First-principles data

| compound | space group | system | functional | result |
|---|---|---|---|---|
| orthorhombic HfN$_{4}$NbTa$_{2}$ | Cmmm | at 4.5 GPa | DFT (PBE) | maximum distance from Nb to its first-shell neighbors 2.230 Å; (V − V$_{0}$)/V$_{0}$ -1.409 % |
| orthorhombic Nb$_{2}$Ta | Fmmm | -2.4% biaxial strain in the (001) plane | DFT (PBE) | maximum distance from Nb to its first-shell neighbors 2.917 Å; strain perpendicular to the (001) plane 3.108 % |
| orthorhombic C$_{3}$Nb$_{2}$Ta | Immm | -3.6% biaxial strain in the (100) plane | DFT (PBE) | maximum distance from Nb to its first-shell neighbors 2.237 Å; strain perpendicular to the (100) plane 2.452 % |
| ZrTaNb4N6 | C2/m | at 5 GPa | r2SCAN meta-GGA | maximum distance from Nb to its first-shell neighbors 2.363 Å; (V − V$_{0}$)/V$_{0}$ -1.587 % |
| orthorhombic Cu$_{2}$NbTi | Pmm2 | - | DFT (PBE) | maximum distance from Nb to its first-shell neighbors 2.827 Å |
| orthorhombic NbO$_{4}$W | Cmmm | -0.8% uniaxial strain along [010] | DFT (PBEsol) | maximum distance from Nb to its first-shell neighbors 2.067 Å; average strain perpendicular to the loading direction 0.171 % |
| monoclinic N$_{8}$Nb$_{5}$Ti$_{3}$ | P2/m | -1% uniaxial strain along [010] | DFT (PBEsol) | maximum distance from Nb to its first-shell neighbors 2.214 Å; average strain perpendicular to the loading direction 0.309 % |
| orthorhombic chromium niobate | Cmmm | +2.25% uniaxial strain along [010] | DFT (PBE) | maximum distance from Nb to its first-shell neighbors 2.017 Å; average strain perpendicular to the loading direction -0.303 % |
| orthorhombic C$_{2}$N$_{2}$Nb$_{3}$Ta | Pmm2 | +1.5% biaxial strain in the (001) plane | r2SCAN meta-GGA | maximum distance from Nb to its first-shell neighbors 2.282 Å; strain perpendicular to the (001) plane -0.811 % |
| orthorhombic Mo$_{2}$NbTa | Pmmm | - | DFT (PBEsol) | maximum distance from Nb to its first-shell neighbors 2.792 Å |
| orthorhombic MoNbSi$_{6}$W | Imm2 | at 4 GPa | r2SCAN meta-GGA | maximum distance from Nb to its first-shell neighbors 2.648 Å; (V − V$_{0}$)/V$_{0}$ -1.832 % |
| monoclinic N$_{4}$NbTaTi$_{2}$ | P2/m | at 12 GPa | DFT (PBE) | maximum distance from Nb to its first-shell neighbors 2.186 Å; (V − V$_{0}$)/V$_{0}$ -3.667 % |
| monoclinic NbO$_{6}$RuSr$_{2}$ | C2/m | +2% uniaxial strain along [010] | DFT (PBEsol) | maximum distance from Nb to its first-shell neighbors 1.983 Å; average strain perpendicular to the loading direction -0.607 % |
| orthorhombic MoN$_{6}$Nb$_{5}$ | Amm2 | +2% uniaxial strain along [010] | DFT (PBE) | maximum distance from Nb to its first-shell neighbors 2.242 Å; average strain perpendicular to the loading direction -0.480 % |
| orthorhombic NbO$_{4}$V | Cmmm | -2% uniaxial strain along [100] | DFT (PBEsol) | maximum distance from Nb to its first-shell neighbors 2.008 Å; average strain perpendicular to the loading direction 0.455 % |
| orthorhombic Nb$_{3}$O$_{8}$W | Immm | at 20 GPa | DFT (PBEsol) | maximum distance from Nb to its first-shell neighbors 2.037 Å; (V − V$_{0}$)/V$_{0}$ -6.291 % |